Simulation summary

Compound  Space group  Theory  Mg-site V_zz [×10²¹ V/m²]  η_Q(Mg)  Magnitude of the Mg quadrupole coupling constant [MHz]  Highest-frequency Mg NQR line [MHz]
YScMg4  Immm  r2SCAN meta-GGA  1.35  0.01  6.50  1.95